Simulation summary

(110) HfTi2N2O surface in I4mm, film thickness 6.5 Å by SevenNet-0 (machine-learned potential) -> specific surface energy 1.18 J/m²